First-principles data

ωB97M-V/SMD//B3LYP-D4 predicts that the aqueous cleavage of the Si-As bond of SiF3-AsH2 (a cluster model of arsenic-doped silicon) by F⁻ (3 further explicit waters, etchant at 1 mol/L, associative path) (remark: this method missed its lab check) has an electronic energy ΔE of the first intermediate (an adduct) with the separated reactants as zero of -90.0 kJ mol⁻¹, an electronic energy at the second saddle point (forming Si···O bond) with the separated reactants taken as zero of -72.6 kJ mol⁻¹, an electronic energy of the second reaction intermediate (adduct) measured from the reactants at infinite separation of -87.8 kJ mol⁻¹, a ΔEel of TS3 relative to the separated reactants, Si-As cleavage and 2 H transfers of -43.7 kJ mol⁻¹ and a relative electronic energy of the product complex (separated reactants set to zero) of -163.9 kJ mol⁻¹.
ωB97M-V/SMD//B3LYP-D4 gives H₂PO₄⁻ attack on a MoO₂(OH)-OMoO₂OH cluster representing MoO₃ with Mo–O bond rupture in aqueous medium (3 further explicit waters, etchant at 1 mol/L, a path on which the metal first binds the new group) (remark: this method missed its lab check; includes the metal's uptake of water; the metal may hold too few waters; forms with a further bridge, which can be much lower, were left out) an electronic energy of the 1st intermediate (target bond intact, non-water ligand added to the metal) minus the sum of the electronic energies of the isolated reactants of -110.3 kJ mol⁻¹, a TS2 electronic energy (H transfer, vs. free reactants) of -73.4 kJ mol⁻¹, an electronic energy of the second intermediate (bond intact, new non-water ligand on the metal) relative to separated reactants of -101.1 kJ mol⁻¹ and a ΔE(TS3, Mo–O cleavage) relative to isolated reactants of -78.5 kJ mol⁻¹.
ωB97M-V/SMD//B3LYP-D4 gives Ga-P bond breaking by HCl(aq) in GaP modeled as a GaCl₂(H₂O)-PH₂ cluster (3 further explicit waters, etchant at 1 mol/L, its parts already together, a path on which the metal first binds the new group) (remark: this method missed its lab check; includes the metal's uptake of water; the metal may hold too few waters) an electronic energy of the first intermediate relative to the separated reactants (with the bond whole and no new group other than water on the metal) of -66.7 kJ/mol.